First-principles data

monoclinic AcLaTl2SeS3 in No. 6 was studied in LAK (remark: doubtful: it includes the strain energy of another functional's geometry), where its E_f equals -1.80 eV atom⁻¹.